First-principles data

Crystal, Space group, System, Functional, Remark, Substitutional energy [eV]
La10Sn4O3, I4/mmm, "Bi substituting for Sn (9-fold site), 1 in 8", r2SCAN+SOC, doubtful: it includes the strain energy of another functional's geometry, -0.3